Calculated properties

formation of SnCl and SiH₃Cl from SnCl₂ and SiH₃ via gas-phase abstraction by transition-state theory with Eckart tunneling on ωB97M-V//ωB97X-D3(BJ) (remark: overstated, as the saddle lies below the reactants) → log10 of the rate constant in cm³ molecule⁻¹ s⁻¹ (100 °C, high-pressure limit) -9.5, log10 of the rate constant in cm³ molecule⁻¹ s⁻¹ (200 °C, high-pressure limit) -10.0, log10 of the rate constant in cm³ molecule⁻¹ s⁻¹ (300 °C, high-pressure limit) -10.5, log10 of the rate constant in cm³ molecule⁻¹ s⁻¹ (400 °C, high-pressure limit) -10.9
gas-phase abstraction Ru(PhEt)(chd) + OH → Ru(cyclo[CH2CHCHCHCHCH])(PhEt) + H2O, PhEt: ethylbenzene, chd: 1,3-cyclohexadiene by transition-state theory with Eckart tunneling on r2SCAN-D4//ωB97X-D3(BJ) (remark: not checked against measurements; in ωB97M-V at 300 °C it's limited by collisions, so only an upper bound; part of the path wasn't followed, so the barrier may be higher; overstated, as the saddle lies below the reactants) → log10 of the rate constant in cm³ molecule⁻¹ s⁻¹ (100 °C, high-pressure limit) -9.3, log10 of the rate constant in cm³ molecule⁻¹ s⁻¹ (200 °C, high-pressure limit) -9.2, log10 of the rate constant in cm³ molecule⁻¹ s⁻¹ (300 °C, high-pressure limit) -9.2, log10 of the rate constant in cm³ molecule⁻¹ s⁻¹ (400 °C, high-pressure limit) -9.1
gas-phase reaction MoOF4 + C6H5OH → MoO(OC6H5)F3 + HF, second reactant: a molecular model of a phenolic hydroxyl; surface modeled: an oxidised carbon mask, or a resist by transition-state theory with Eckart tunneling on r2SCAN-D4//ωB97X-D3(BJ) (remark: not checked against measurements) → log10 of the rate constant in cm³ molecule⁻¹ s⁻¹ (100 °C, high-pressure limit) -16.8, log10 of the rate constant in cm³ molecule⁻¹ s⁻¹ (200 °C, high-pressure limit) -16.5, log10 of the rate constant in cm³ molecule⁻¹ s⁻¹ (300 °C, high-pressure limit) -16.3, log10 of the rate constant in cm³ molecule⁻¹ s⁻¹ (400 °C, high-pressure limit) -16.1
Co(CH₂CHCH₂)(CO)₂ + SiH₄ → CoH(CH₂CHCH₂)(SiH₃)(CO)₂ (gas phase, oxidative addition) by transition-state theory with Eckart tunneling on r2SCAN-D4//ωB97X-D3(BJ) (remark: the same calculation in ωB97M-V missed its lab check on rates; part of the path wasn't followed, so the barrier may be higher; overstated, as the saddle lies below the reactants; may be far slower at low pressure) → log10 of the rate constant in cm³ molecule⁻¹ s⁻¹ (100 °C, high-pressure limit) -10.6, log10 of the rate constant in cm³ molecule⁻¹ s⁻¹ (200 °C, high-pressure limit) -11.3, log10 of the rate constant in cm³ molecule⁻¹ s⁻¹ (300 °C, high-pressure limit) -11.7, log10 of the rate constant in cm³ molecule⁻¹ s⁻¹ (400 °C, high-pressure limit) -11.9
gas-phase reaction MoF6 + SiH(NH2)3 → MoHF5 + SiF(NH2)3, second reactant: a molecular model of a hydride on nitride; surface modeled: silicon nitride by transition-state theory with Eckart tunneling on ωB97M-V//ωB97X-D3(BJ) (remark: not checked against measurements) → log10 of the rate constant in cm³ molecule⁻¹ s⁻¹ (100 °C, high-pressure limit) -19.3, log10 of the rate constant in cm³ molecule⁻¹ s⁻¹ (200 °C, high-pressure limit) -18.3, log10 of the rate constant in cm³ molecule⁻¹ s⁻¹ (300 °C, high-pressure limit) -17.7, log10 of the rate constant in cm³ molecule⁻¹ s⁻¹ (400 °C, high-pressure limit) -17.2
metathesis reaction PtCl₂(CO)₂ + Al(CH₃)₃ → Pt(CH₃)Cl(CO)₂ + Al(CH₃)₂Cl in the gas phase by transition-state theory with Eckart tunneling on r2SCAN-D4//ωB97X-D3(BJ) (remark: not checked against measurements; overstated, as the saddle lies below the reactants) → log10 of the rate constant in cm³ molecule⁻¹ s⁻¹ (100 °C, high-pressure limit) -14.9, log10 of the rate constant in cm³ molecule⁻¹ s⁻¹ (200 °C, high-pressure limit) -15.0, log10 of the rate constant in cm³ molecule⁻¹ s⁻¹ (300 °C, high-pressure limit) -15.0, log10 of the rate constant in cm³ molecule⁻¹ s⁻¹ (400 °C, high-pressure limit) -14.9
gas-phase protolysis Ir(EtCp)(cod) + N2H4 → Ir(NH2NH)(cod) + EtCpH, EtCpH: 1-ethylcyclopentadiene, cod: 1,5-cyclooctadiene by transition-state theory with Eckart tunneling on PW6B95-D3(BJ)//ωB97X-D3(BJ) (remark: the same calculation in ωB97M-V missed its lab check on rates) → log10 of the rate constant in cm³ molecule⁻¹ s⁻¹ (100 °C, high-pressure limit) -33.8, log10 of the rate constant in cm³ molecule⁻¹ s⁻¹ (200 °C, high-pressure limit) -29.8, log10 of the rate constant in cm³ molecule⁻¹ s⁻¹ (300 °C, high-pressure limit) -27.1, log10 of the rate constant in cm³ molecule⁻¹ s⁻¹ (400 °C, high-pressure limit) -25.2
the gas-phase reaction H2O + Si(OH)3(Si(OH)3) → SiH(OH)3 + Si(OH)4, second reactant: a molecular model of an oxygen vacancy, which is an Si-Si bond; surface modeled: silica by transition-state theory with Eckart tunneling on ωB97M-V//ωB97X-D3(BJ) (remark: not checked against measurements) → log10 of the rate constant in cm³ molecule⁻¹ s⁻¹ (100 °C, high-pressure limit) -31.2, log10 of the rate constant in cm³ molecule⁻¹ s⁻¹ (200 °C, high-pressure limit) -27.6, log10 of the rate constant in cm³ molecule⁻¹ s⁻¹ (300 °C, high-pressure limit) -25.2, log10 of the rate constant in cm³ molecule⁻¹ s⁻¹ (400 °C, high-pressure limit) -23.6